DFT results

- cyclo[C(CH2)CCCCHCH]_ads → cyclo[C(CH)CCCCHCH]_ads + H_ads at the ruthenium (10-15) surface: RPBE//rev-vdW-DF2 activation barrier from the adsorbed reactant 0.83 eV
- reaction Mo(C6H6)2* → Mo(cyclo[CCHCHCHCHCH])(C6H6)* + H* on Mo(110): RPBE//rev-vdW-DF2 activation barrier from the adsorbed reactant 0.71 eV, energy of the transition state relative to the gas-phase reactant 0.54 eV